When the (001) facet of InAg5Au6 (Immm) (6.1 Å thin film) is calculated with GGA-PBEsol, the electronic density of states near the Fermi level (within about 0.2 eV) is 0.357 states/eV per atom.
We ran r²SCAN on the (001) facet of Pt4BaB4 (I4/m) (5.3 Å thin film) and found that its electronic density of states near the Fermi level (within about 0.2 eV) is 0.470 states/eV per atom.
We ran r2SCAN+D3(BJ)+SOC on the (100) facet of Zr5Sc4 (I4/mmm) (9.5 Å thin film) and found that its electronic density of states near the Fermi level (within about 0.2 eV) is 1.370 states/eV per atom.
We ran r²SCAN on the (001) facet of dihafnium nitride (Hf2N) (Pnnm) (9.6 Å thin film) and found that its electronic density of states near the Fermi level (within about 0.2 eV) is 0.592 states/eV per atom.
When WTa5 (Cmmm) is calculated with r²SCAN, the electronic density of states near the Fermi level (within about 0.2 eV) is 1.062 states/eV per atom.
When the (110) facet of IrCaB (C2/m) (10.9 Å thin film) is calculated with r2SCAN+SOC, the electronic density of states near the Fermi level (within about 0.2 eV) is 0.326 states/eV per atom.
When CoIr8 (I4/mmm) is calculated with HISS, the electronic density of states near the Fermi level (within about 0.2 eV) is 0.674 states/eV per atom.
When the (110) facet of Al3Pd7 (C2/m) (7.7 Å thin film) is calculated with r²SCAN, the electronic density of states near the Fermi level (within about 0.2 eV) is 0.320 states/eV per atom.
When the (10-10) surface of Y3CuAl3Ge2 (P-62m) (12.0 Å film) is calculated with LDA, the electronic density of states near the Fermi level (within about 0.2 eV) is 0.464 states/eV per atom.
When the (110) facet of Cr3Ca2O8 (C2/m) (5.1 Å thin film) is calculated with PBEsol+SOC, the electronic density of states near the Fermi level (within about 0.2 eV) is 0.369 states/eV per atom, the maximum site-projected spin moment is 2.734 μB and the largest orbital moment magnitude on any atom is 0.031 μB.
We ran HSE on the (001) surface of Ag8In2Sn (C2/m) (12.7 Å film) and found that its electronic density of states near the Fermi level (within about 0.2 eV) is 0.292 states/eV per atom.
When the (001) facet of Al2Zn4Sc3 (C2/m) (21.8 Å thin film) is calculated with r²SCAN, the electronic density of states near the Fermi level (within about 0.2 eV) is 0.545 states/eV per atom.
We ran r²SCAN on a (001) film of Ti2Co (about 10 Å thick ({100} on the underlying cubic axes), with V for the outermost Ti) and found that its electronic density of states near the Fermi level (within about 0.2 eV) is 1.038 states/eV per atom, its degree of spin polarisation around EF is 52.30 % and its maximum site-projected spin moment is 1.526 μB.
We ran GGA-PBEsol on the (010) facet of La6SbBi5 (C2/m) (6.9 Å thin film) (remark: doubtful) and found that its electronic density of states near the Fermi level (within about 0.2 eV) is 0.556 states/eV per atom.
When the (100) facet of Pt2MnSc (I4/mmm) (8.2 Å thin film) is calculated with TM, the electronic density of states near the Fermi level (within about 0.2 eV) is 0.646 states/eV per atom, the degree of spin polarisation around EF is -8.20 % and the maximum site-projected spin moment is 4.202 μB.
We ran GAM on the (110) facet of AuIrTi4 (P4/mmm) (8.6 Å thin film) and found that its electronic density of states near the Fermi level (within about 0.2 eV) is 1.262 states/eV per atom.
When the (100) facet of AlZn2Y2 (P4/mbm) (13.8 Å thin film) is calculated with BLYP, the electronic density of states near the Fermi level (within about 0.2 eV) is 0.968 states/eV per atom.
When the (110) facet of ordered W1.5Mo0.5Cr (P4/mmm) (4.3 Å thin film) is calculated with BLYP, the electronic density of states near the Fermi level (within about 0.2 eV) is 1.200 states/eV per atom.
We ran WC on Pt2SnBi (Pmmn) and found that its electronic density of states near the Fermi level (within about 0.2 eV) is 0.441 states/eV per atom.
We ran r²SCAN on the (10-10) surface of D019 Fe3Ga (P63/mmc) (13.2 Å film) and found that its electronic density of states near the Fermi level (within about 0.2 eV) is 0.618 states/eV per atom, its degree of spin polarisation around EF is -38.38 % and its maximum site-projected spin moment is 2.752 μB.
When the (110) facet of half-Heusler BiPdYb (11.7 Å thin film) is calculated with GGA-PBEsol (remark: doubtful), the electronic density of states near the Fermi level (within about 0.2 eV) is 5.985 states/eV per atom.
We ran mTASK on a sheet of ZrCl (P-3m1) (1 layer) and found that its electronic density of states near the Fermi level (within about 0.2 eV) is 0.506 states/eV per atom.
We ran r2SCAN+SOC on the (100) facet of AlRu3Sc2 (Cmmm) (8.7 Å thin film) (remark: doubtful) and found that its electronic density of states near the Fermi level (within about 0.2 eV) is 0.841 states/eV per atom.
When a sheet of NiTa2Se6 (C2/m) (2 layers) is calculated with BEEF-vdW, the electronic density of states near the Fermi level (within about 0.2 eV) is 0.191 states/eV per atom.